Simulation summary

1. PbSSe2TeZn3 [Cm, monoclinic], constrained to the CdZn3Se2STe lattice: TPSSh theoretical Eg^dir 1.947 eV
2. Na2AsPS4 [P1], -1% uniaxial strain along [001]: DFT (LDA) V/N 21.0 Å^3/atom
3. CsH2K [R3m, rhombohedral], constrained to the RbKH2 lattice: DFT (PBEsol) lowest zone-centre optic mode frequency (negative when imaginary) 66.55 cm-1, mean high-frequency relative permittivity 3.297, zero-frequency electronic refractive index (directional average) 1.816, birefringence Δn (ne − no) 0.032
4. 1T-SiTe2, +2% [11-20] uniaxial strain: optB88-vdW V/N 29.4 Å^3/atom
5. TiNbGaAl [Pmmm]: optB86b-vdW V/N 16.0 Å^3/atom
6. CdHg2S2Se [Cmc21, orthorhombic]: r²SCAN+D3(BJ) (remark: doubtful: the gap is so narrow that the bands may be inverted) electron effective mass 0.04 mₑ
7. Cs2I3K [P-3m1, trigonal]: PET-MAD-S 1.6 (machine-learned potential) elastic constant C44 9.14 GPa, Poisson's ratio (Voigt–Reuss–Hill average) 0.257, polycrystalline longitudinal sound velocity 2.177 km/s, transverse elastic wave velocity in the polycrystal 1.244 km/s, Debye temperature from elastic constants 109.3 K
8. Ca6S3SeTe2 [C2, monoclinic]: r²SCAN+D3(BJ)-ATM V/N 26.3 Å^3/atom
9. AuBrI5Na2Y [P1, triclinic]: r²SCAN+D3(BJ)-ATM (remark: doubtful) electron effective mass 1.12 mₑ
10. Pb2Sn2HgS5 [Cm], -0.75% biaxial strain in the (010) plane: DFT (PBEsol) (remark: without LO-TO splitting) highest optical phonon frequency at Γ 316 cm-1
11. YAgO2 [P2/m]: DFT (r2SCAN) electron effective mass 0.41 mₑ
12. PdTiZr [P4/nmm, tetragonal], -1.6% biaxial strain parallel to (001): DFT (r2SCAN) εzz (z normal to the (001) plane) 2.856 %